Within HSE06, orthorhombic La2Mn2O5 in #55 (under +3% shear between [001] and [010]) is found to have a net moment of 0.89 μB/atom.

Within PET-OMat-S (machine-learned potential), orthorhombic WNb in #35 is found to have a volume of 17.1 Å³/atom.

Within HSE06, monoclinic RbKCuAs in #11 is found to have a lattice constant a of 6.211 Å, a lattice constant b of 6.030 Å, a lattice constant c of 6.699 Å, a density of 3.645 g/cm³, a mean distance to the nearest neighbour of 2.904 Å and a β of the conventional cell of 107.2 °.

Within PBEsol, monoclinic Ba3In2As2P2 in #8 (biaxially strained by +1.5% in the (001) plane) (remark: doubtful: it relaxed to a cell whose proportions differ from the given one's by over 8%) is found to have a theoretical band gap of 0.00 eV.

Within rVV10, triclinic C16H10CdN4O2 in #2 is found to have a lowest optical phonon at the zone centre (negative if imaginary) of 19.17 cm⁻¹.

Within EAM (force field), monoclinic Fe7Ni3 in #12 (+2% uniaxial deformation along [001]) is found to have an energy relative to the unstrained cell of 1.547 meV/atom and a uniaxial stress, positive in tension of 1.202 GPa.

rhombohedral NiB2SiO6 in #148 was studied in DD-r²SCANH, where its theoretical band gap equals 7.48 eV.

Within SevenNet-0 (machine-learned potential), trigonal CdHg3Zn4S8 in #156 is found to have an energy of formation of -0.50 eV/atom.

cubic V6SnGe in #200 was studied in PBEsol, where its lowest optical phonon at the zone centre (negative if imaginary) equals 119.6 cm⁻¹.

tetragonal Pt5PbGe in #123 was studied in r2SCAN, where its bulk modulus equals 194 GPa.

Within r2SCAN, trigonal RuGe4 in #152 is found to have a lattice constant a of 6.177 Å, a lattice constant c of 7.900 Å, a density of 7.473 g/cm³ and a mean distance to the nearest neighbour of 2.519 Å.

Within HSEsol, hcp argon in #194 (remark: doubtful: it includes the strain energy of another functional's geometry) is found to have an energy relative to the fcc structure of 0.14 meV/atom.

tetragonal Hf4TaN4 in #87 was studied in r2SCAN, where its bulk modulus equals 263 GPa.

monoclinic Cd3Hg2Se3TeS in #8 was studied in PET-OMat-S (machine-learned potential), where its volume equals 30.7 Å³/atom.

Within PET-OMat-S (machine-learned potential), RbLiWO4 in P63 (remark: doubtful: the cell is unstable against strain in DFT) is found to have an elastic constant C11 of 32.15 GPa, an elastic constant C12 of 11.24 GPa, an elastic constant C13 of 10.21 GPa, an elastic constant C33 of 47.84 GPa and an elastic constant C44 of -16.70 GPa.

Within PET-OMAD-S+D3(BJ) (machine-learned potential), hexagonal SrTl2P2 in #194 (remark: without LO-TO splitting) is found to have a top optical phonon of 254 cm-1.